DFT results

DFT-r2SCAN gives V5Al2C3 (vanadium aluminum carbide) [R-3m, rhombohedral] a ρ of 5.09 g/cm³, a formation energy with respect to competing phases of 3 meV atom⁻¹, an atomisation energy per atom of 5.93 eV atom⁻¹ and a N(EF) of 0.50 per eV per atom. r2SCAN+rVV10 predicts that GaVO3(OH)2 [P-1] has a ρ of 3.52 g/cm³, a formation energy with respect to competing phases of 49 meV atom⁻¹ and an atomisation energy per atom of 4.89 eV atom⁻¹. DFT-r2SCAN gives SmDyAl2O6 [Pmn21] a ρ of 7.46 g/cm³ and a formation energy with respect to competing phases of 5 meV atom⁻¹. DFT-r2SCAN predicts that the Pt-Ag-Sn compound Pt7Ag8Sn [R-3m, rhombohedral] has a ρ of 14.88 g/cm³, a formation energy with respect to competing phases of 20 meV atom⁻¹, an atomisation energy per atom of 4.23 eV atom⁻¹ and a N(EF) of 0.29 per eV per atom. r2SCAN+rVV10 gives the Ba-Pt-In compound BaPtIn [Pnma, orthorhombic] a ρ of 9.48 g/cm³, a formation energy with respect to competing phases of 2 meV atom⁻¹, an atomisation energy per atom of 4.47 eV atom⁻¹ and a N(EF) of 0.62 per eV per atom. DFT-r2SCAN gives Na2Zn3O4 (sodium zinc oxide) [C2/c, monoclinic] a ρ of 4.61 g/cm³, a formation energy with respect to competing phases of 34 meV atom⁻¹ and an atomisation energy per atom of 3.55 eV atom⁻¹. DFT-r2SCAN predicts that the Mo-Pd compound Mo5Pd3 [C2/m, monoclinic] (NSP calculation) has a ρ of 10.78 g/cm³, an atomisation energy per atom of 5.07 eV atom⁻¹ and a N(EF) of 0.682 per eV per atom. DFT-r2SCAN gives Cu3CrS4 (copper chromium sulfide) [P-43m, cubic] a ρ of 3.95 g/cm³, a formation energy with respect to competing phases of 48 meV atom⁻¹, an atomisation energy per atom of 3.86 eV atom⁻¹ and a N(EF) of 0.29 per eV per atom. DFT-r2SCAN gives Mg2RuCl6 (magnesium ruthenium chloride) [C2/m, monoclinic] a ρ of 2.98 g/cm³, a formation energy with respect to competing phases of 39 meV atom⁻¹ and an atomisation energy per atom of 3.58 eV atom⁻¹. r2SCAN+rVV10 gives Sr3Ca3Pb8S14 [Pm] a ρ of 5.70 g/cm³, a formation energy with respect to competing phases of 21 meV atom⁻¹ and an atomisation energy per atom of 4.29 eV atom⁻¹. r2SCAN+rVV10 predicts that BiInO3 (bismuth indium oxide) [R-3, rhombohedral] has a ρ of 7.93 g/cm³, a formation energy with respect to competing phases of 79 meV atom⁻¹ and an atomisation energy per atom of 4.27 eV atom⁻¹. rev-vdW-DF2 gives TiSe3 [Pcca] a ρ of 5.37 g/cm³, a formation energy with respect to competing phases of 28 meV atom⁻¹ and a N(EF) of 0.21 per eV per atom. DFT-PBEsol gives CsMg2Cu3P2 [R-3m] a ρ of 4.23 g/cm³, a formation energy with respect to competing phases of 193 meV atom⁻¹ and a N(EF) of 0.31 per eV per atom. DFT-r2SCAN gives GaAsSe [R-3m] a ρ of 4.71 g/cm³, a formation energy with respect to competing phases of 45 meV atom⁻¹ and an atomisation energy per atom of 3.19 eV atom⁻¹. DFT-r2SCAN predicts that the W-Re-Rh compound W2ReRh3 [P2/c, monoclinic] has a ρ of 16.56 g/cm³, a formation energy with respect to competing phases of 17 meV atom⁻¹, an atomisation energy per atom of 6.83 eV atom⁻¹ and a N(EF) of 0.54 per eV per atom. DFT-r2SCAN predicts that PaPdGa4Sn [Pmm2] has a ρ of 8.93 g/cm³, a formation energy with respect to competing phases of 50 meV atom⁻¹, an atomisation energy per atom of 3.98 eV atom⁻¹ and a N(EF) of 0.59 per eV per atom. DFT-r2SCAN predicts that Cs3LiSi4 (cesium lithium silicide) [P6_3mc, hexagonal] has a ρ of 2.74 g/cm³, a formation energy with respect to competing phases of 241 meV atom⁻¹ and an atomisation energy per atom of 2.74 eV atom⁻¹. DFT-r2SCAN predicts that FGeHNa2O12Te3 [Cm, monoclinic] has a ρ of 4.76 g/cm³ and an atomisation energy per atom of 3.91 eV atom⁻¹. r2SCAN+U predicts that Fe31O48 (iron oxide) [R3, rhombohedral] has a ρ of 5.13 g/cm³ and a formation energy with respect to competing phases of 37 meV atom⁻¹. r2SCAN+rVV10 predicts that Al2Cd2F12LiNa [P312, trigonal] has a ρ of 4.23 g/cm³, a formation energy with respect to competing phases of 23 meV atom⁻¹ and an atomisation energy per atom of 4.58 eV atom⁻¹. DFT-r2SCAN predicts that the Ca-Tc-Ir compound Ca12TcIr11 [P-31m, trigonal] has a ρ of 7.63 g/cm³, a formation energy with respect to competing phases of 86 meV atom⁻¹, an atomisation energy per atom of 4.91 eV atom⁻¹ and a N(EF) of 0.27 per eV per atom. DFT-r2SCAN gives Ca9In2O12 (calcium indium oxide) [P1, triclinic] a ρ of 4.05 g/cm³ and an atomisation energy per atom of 5.38 eV atom⁻¹. DFT-r2SCAN predicts that LuNi [Pnma] has a ρ of 10.47 g/cm³, a formation energy with respect to competing phases of -48 meV atom⁻¹, an atomisation energy per atom of 4.91 eV atom⁻¹ and a N(EF) of 0.58 per eV per atom. DFT-r2SCAN gives Sc4Zr9S24 [C2/m] a ρ of 3.35 g/cm³, a formation energy with respect to competing phases of 23 meV atom⁻¹ and an atomisation energy per atom of 5.61 eV atom⁻¹. DFT-r2SCAN predicts that OsReSi3WZr3 [Pm, monoclinic] has a ρ of 10.50 g/cm³, an atomisation energy per atom of 6.86 eV atom⁻¹ and a N(EF) of 0.278 per eV per atom. DFT-r2SCAN predicts that TiGaSb (titanium gallium antimonide) [P4/nmm, tetragonal] has a ρ of 6.88 g/cm³, a formation energy with respect to competing phases of 128 meV atom⁻¹, an atomisation energy per atom of 3.70 eV atom⁻¹ and a N(EF) of 0.82 per eV per atom. DFT-r2SCAN predicts that Ag12Au18Cu3PdPt2 [P-3m1, trigonal] has a ρ of 15.23 g/cm³, a formation energy with respect to competing phases of 73 meV atom⁻¹, an atomisation energy per atom of 3.44 eV atom⁻¹ and a N(EF) of 0.26 per eV per atom. DFT-r2SCAN predicts that Ti6Mo2N7 [P4/mmm] has a ρ of 6.37 g/cm³, a formation energy with respect to competing phases of 34 meV atom⁻¹, an atomisation energy per atom of 6.45 eV atom⁻¹ and a N(EF) of 0.38 per eV per atom. DFT-r2SCAN predicts that BrH2Sc [P2_1/m, monoclinic] has a ρ of 3.08 g/cm³ and an atomisation energy per atom of 3.49 eV atom⁻¹. DFT-r2SCAN gives Nb2PSTa6 [P4mm, tetragonal] a ρ of 12.72 g/cm³, a formation energy with respect to competing phases of 98 meV atom⁻¹, an atomisation energy per atom of 7.11 eV atom⁻¹ and a N(EF) of 0.79 per eV per atom. DFT-r2SCAN gives Na2Sc2SnS6 [C2/m] a ρ of 3.05 g/cm³, a formation energy with respect to competing phases of 24 meV atom⁻¹ and an atomisation energy per atom of 4.41 eV atom⁻¹. DFT-r2SCAN gives Ti7TaN8 (titanium tantalum nitride) [Fm-3m, cubic] a ρ of 6.76 g/cm³, a formation energy with respect to competing phases of 30 meV atom⁻¹, an atomisation energy per atom of 6.77 eV atom⁻¹ and a N(EF) of 0.39 per eV per atom.